With LDA, we obtain for Co3AgCu4 (Pmm2) (remark: doubtful: it includes the strain energy of another functional's geometry) a formation energy from the elements of 0.2 eV atom⁻¹. With PBEsol, we obtain for CaGe2Te3 (Immm, #71) a formation energy from the elements of -0.6 eV atom⁻¹. With WC, we obtain for Ta2TiGe (Cmcm) (remark: doubtful: it includes the strain energy of another functional's geometry) a formation energy from the elements of -0.2 eV atom⁻¹. Calculations on ZnIn3AsTe4 (P1) (P1 order with 44% unlike pairs) with r2SCAN yield a formation energy from the elements of -0.5 eV atom⁻¹.